Computed values

PBE+D3(BJ) predicts that ordered HfTe$_{1.5}$S$_{1.5}$ [Pm, No. 6] has an a of 5.866 Å, a unit cell dimension b of 3.682 Å, a unit-cell edge length c of 9.580 Å, a D$_{calc}$ of 6.851 g/cm3, an average nearest-neighbor distance of 2.551 Å and a lattice angle β of the conventional cell of 101.7 deg.
DFT-PBE gives KMgSb (100) [P4/nmm, No. 129] (9.7 Å thick layer) an EA of 2.58 eV.
DFT-PBEsol gives Ni$_7$Ag [Fm$\bar{3}$m, No. 225] a heat of formation of 0.14 eV/atom.
WC gives In$_2$NP (110) [Pmc2$_1$, No. 26] (6.6 Å thick layer) (remark: doubtful: it includes the strain energy of another functional's geometry) a surface formation energy of 0.72 J/m^2.
DFT-PBE gives ordered Ga$_{0.25}$Sc$_{0.75}$N [Pmm2, No. 25] an a of 3.623 Å, a unit cell dimension b of 4.514 Å and a unit-cell edge length c of 6.364 Å.
EAM (force field) gives β1-Cu$_3$Al an average volume per atom of 13.2 Å3/atom.
DFT (r2SCAN) predicts that half-Heusler niobium iron antimonide (110) (6.3 Å thick layer) (remark: doubtful: it includes the strain energy of another functional's geometry) has a surface formation energy of 2.13 J/m^2.
DFT-PBEsol predicts that CsInSe$_3$ [P2$_1$/c, No. 14] has an average volume per atom of 34.6 Å3/atom.
DFT-PBEsol gives B$_{\mathrm{Si}}$ in alpha-quartz silica (site fraction 1/9) a ΔE$_{sub}$ of 4.19 eV.
DFT-PBEsol predicts that BaCa2F6 [P-3m1] has a heat of formation of -3.89 eV/atom.
GW (G0W0@PBE) predicts that AlBN$_2$ [P$\bar{4}$m2, No. 115] has a computed energy band gap of 4.57 eV.
r2SCAN+D3(BJ) predicts that Ga$_3$PSb$_2$ (100) [I$\bar{4}$m2, No. 119] (6.3 Å thick layer) (remark: doubtful: it includes the strain energy of another functional's geometry) has a surface formation energy of 0.77 J/m^2.
DFT-PBEsol gives Ni$_3$In$_2$Bi$_2$ (001) [C2/m, No. 12] (15.4 Å thick layer) a WF of 3.97 eV.
DFT-PBE gives BaSrTiZrO$_6$ [Pmmm, No. 47] an electron effective mass m* of 0.61 mₑ.
r2SCAN+rVV10 gives a neutral Cu interstitial in Cs2SiF6 [Fm-3m] (36-atom cell, from the pure elements) a formation energy E$_f$ of 3.91 eV.
PBE+D3 predicts that Cd$_{\mathrm{Al}}$ in In$_2$Ga$_3$AlN$_6$ [P3m1, No. 156] (site fraction 1/4) (remark: doubtful: a missing or small moment may come from starting with too little spin, or none) has a net spin magnetization integrated over the cell of 0.000 Bohr magnetons and a maximum atom-resolved spin moment of 0.000 Bohr magnetons.
DFT (r2SCAN) gives NiAs-type PtSn [P6$_3$/mmc, No. 194] a heat of formation of -0.61 eV/atom. When it is measured, the formation enthalpy is -117 kJ/mol (NiAs type, 298 K).
PBE+D3 gives a (110) film of AlN (about 9 Å thick) an EA of 3.53 eV.
DFT (r2SCAN) gives Ti$_3$NiSi$_4$ [Pm, No. 6] (remark: doubtful: the average over energy may be far from the value at the Fermi level itself, and can even change the other way) an electronic DOS in a window of about ±0.4 eV centered on the Fermi energy of 0.463 states/eV per atom.
DFT-PBE predicts that Si$_{\mathrm{N}}$ in Ga$_2$Al$_2$NP$_3$ [C2, No. 5] (site fraction 1/4) has a computed maximum gap around the Fermi energy of 0.209 eV and a computed E$_{gap}$ (HOMO-LUMO) of 0.000 eV.
hybrid DFT (HSE06) gives WSeTe [P6$_3$mc, No. 186] a computed direct gap E$_g$,dir of 1.899 eV.
DFT (r2SCAN) gives ordered Ba$_{0.2}$Sr$_{0.8}$ [R$\bar{3}$m, No. 166] an a of 4.355 Å, a unit-cell edge length c of 53.34 Å, a D$_{calc}$ of 2.774 g/cm3, an average nearest-neighbor distance of 4.311 Å and a min. internuclear distance of 4.300 Å.
DFT (r2SCAN) gives Al$_{\mathrm{Si}}^{0}$ in SrAlSi [P$\bar{6}$m2, No. 187] (24-atom supercell) an average displacement of first-nearest-neighbor atoms away from the defect site of 0.025 Å and a largest atomic shift in the host crystal of 0.025 Å.
PBE+D3(BJ) gives B$_{\mathrm{Si}}$ in GeSi$_2$N$_4$ [I$\bar{4}$2d, No. 122] (site fraction 1/8) a net spin magnetization integrated over the cell of 0.993 Bohr magnetons and a maximum atom-resolved spin moment of 0.091 Bohr magnetons.